CsO2Y (space group P63/mmc); HSE06@PBE; theoretical largest E_g near the Fermi energy 4.434 eV; theoretical highest occupied to lowest unoccupied eigenvalue gap 4.434 eV
SiC (silicon carbide) (space group P63/mmc), (11-20) facet, 8.6 Å film; non-SCC DFTB (tight binding); surface energy 1.52 J/m^2; vs lab value: SiC (phase not stated): mean surface energy 2.8 J/m² (ceramic)
PdSn4, (110)-oriented slab, about 8 Å thick; BLYP; E_vac − E_F 3.90 eV
GaAl6P7 (space group Cm), neutral Al-on-P antisite (site 7 of 7), 42-atom cell; DFT-PBE; theoretical largest E_g near the Fermi energy 0.383 eV; theoretical highest occupied to lowest unoccupied eigenvalue gap 0.000 eV